Simulation summary

the scandium niobium oxide Sc11Nb3O24 (space group P1) was studied in HSE06, where its computed E_gap equals 4.80 eV.
Within r2SCAN, the calcium holmium iron oxide CaHoFe2O6 (space group Pmn21) (remark: 4f levels left out) is found to have a computed E_gap of 0.45 eV.
Within r2SCAN+rVV10, the sodium scandium tin oxide NaScSnO4 (space group Pmc21) is found to have a computed E_gap of 3.51 eV.
Within DD-r2SCANH with spin-orbit coupling, Y3Ge6N11 (space group P4bm) is found to have a computed E_gap of 4.57 eV.
Within HSE06, ν-DyBO3 (space group P-1) (remark: 4f levels left out) is found to have a computed E_gap of 7.28 eV.
Within HSE06, the indium tin telluride In2SnTe (space group I-42d) is found to have a computed E_gap of 0.34 eV.
Within r2SCAN, the yttrium rhodium silicide YRh2Si2 (space group I4/mmm) is found to have a computed E_gap of 0.00 eV.
the barium zinc oxide BaZn2O3 (space group Immm) was studied in HSE06, where its computed E_gap equals 3.13 eV.